DFT (PBEsol) predicts that LiCdH2 (No. 123) has an enthalpy of formation of 0.05 eV per atom.

DFT (PBE) gives CdZnSn2Sb4 (I-4) an enthalpy of formation of -0.05 eV per atom.

rev-vdW-DF2 gives W4S4Se3Te (No. 6) an enthalpy of formation of -0.69 eV per atom.

DFT (PBEsol) gives Ta2Nb2WSi5 (No. 166) an enthalpy of formation of -0.03 eV per atom.